## trivalent carbon defect bonded to three silicon atoms near the interface of SiO2 on the polar faces of 4H-SiC, 0.8 Å into the 4H-SiC from interface 2, the C face, (000-1), of 4H-SiC against SiO2, total charge 0, reaction: C-H + H′2 → C-H′ + HH′
r2SCAN+rVV10 results
remark: one path at one site in one model; the same calculation in HSE06 missed its lab check
forward activation energy: 3.35 eV
barrier height for the reverse reaction: 3.30 eV
E_FS − E_IS: 0.05 eV